Computed values

At the revTPSS level, MgLu₂C₂ (P-3m1, no. 164) (remark: doubtful: it includes the strain energy of another functional's geometry) shows an energy of formation of -0.3 eV per atom. According to PBEsol, Ti₂PtPd (P4/mmm, no. 123) has an energy of formation of -0.8 eV per atom. According to MS2, Cs2Te5 (C2/m) has a mean electron mass of 0.33 electron masses. According to r²SCAN, In₂Al₃As₃Bi₂ (R3m, no. 160) has a volume of 29 Å³ per atom.